{"compound": "InGaZnO4 in the amorphous state", "system": "Ga atom (bonded to 4 O; 3.35 Å from the defect) at an O vacancy holding two H (charge +2; as one H on metal and a hydroxyl; the missing O was bonded to 3 In and 1 Ga; nearest metals In at 2.1 Å, In at 2.2 Å, Ga at 2.3 Å, In at 2.4 Å and Ga at 3.4 Å)", "method": "LAK on r2SCAN geometries", "remark": "such values missed their lab check; a learned potential made the glass; the sign means little, as η is near 1", "C_Q(⁷¹Ga) [MHz]": 13.9}
{"compound": "amorphous In-Ga-Zn-O (In:Ga:Zn = 1:1:2)", "system": "Ga atom (bonded to 4 O; 2.71 Å from the defect) at interstitial H (charge -1; as a hydroxyl; nearest metals Zn at 2.4 Å, Ga at 2.6 Å, Ga at 2.7 Å, Zn at 3.0 Å and Ga at 3.0 Å)", "method": "HSE06 on r2SCAN geometries", "remark": "such values missed their lab check; a learned potential made the glass; metals trap two of the electrons, and in HSE06 such forms are almost never as stable as charge +1", "C_Q(⁷¹Ga) [MHz]": -11.2}
{"compound": "a-GaZnO (Ga:Zn = 2:1)", "system": "Ga atom (bonded to 5 O at 1.91 to 1.99 Å), defect-free, melt-quenched sample 2", "method": "r2SCAN with semicore states", "remark": "such values missed their lab check; a learned potential made the glass; the sign means little, as η is near 1", "C_Q(⁷¹Ga) [MHz]": -10.8}
{"compound": "amorphous Ga2O3", "system": "Ga atom (bonded to 4 O; 3.51 Å from the defect) at an O vacancy (charge +2; the missing O was bonded to 4 Ga; nearest metals Ga at 1.9 Å, Ga at 2.1 Å, Ga at 2.4 Å, Ga at 2.6 Å and Ga at 3.1 Å)", "method": "r2SCAN meta-GGA", "remark": "such values missed their lab check; a learned potential made the glass", "C_Q(⁷¹Ga) [MHz]": -15.9, "EFG asymmetry parameter η": 0.83}
{"compound": "a-GaZnO (Ga:Zn = 5:1)", "system": "Ga atom (bonded to 4 O at 1.82 to 1.85 Å), defect-free, melt-quenched sample 2", "method": "r2SCAN with semicore states", "remark": "such values missed their lab check; a learned potential made the glass", "C_Q(⁷¹Ga) [MHz]": 12.8}
{"compound": "a-GaZnO (Ga:Zn = 1:5)", "system": "Ga atom (bonded to 4 O at 1.77 to 1.93 Å), defect-free, melt-quenched sample 2", "method": "LAK on r2SCAN geometries", "remark": "such values missed their lab check; a learned potential made the glass; the sign means little, as η is near 1", "C_Q(⁷¹Ga) [MHz]": 28.4}
{"compound": "a-GaZnO (Ga:Zn = 1:2)", "system": "Ga atom (bonded to 4 O at 1.82 to 1.89 Å), defect-free, melt-quenched sample 1", "method": "r2SCAN with semicore states", "remark": "such values missed their lab check; a learned potential made the glass", "C_Q(⁷¹Ga) [MHz]": 22.9}
{"compound": "amorphous In-Ga oxide (In:Ga = 3:1)", "system": "Ga atom (bonded to 4 O; 3.31 Å from the defect) at interstitial H (charge +1; as a hydroxyl; nearest metals In at 2.8 Å, Ga at 2.9 Å, In at 2.9 Å, In at 3.1 Å and In at 3.1 Å)", "method": "r2SCAN meta-GGA", "remark": "such values missed their lab check; a learned potential made the glass; includes a lasting rearrangement of the glass", "C_Q(⁷¹Ga) [MHz]": -10.8, "EFG asymmetry parameter η": 0.80}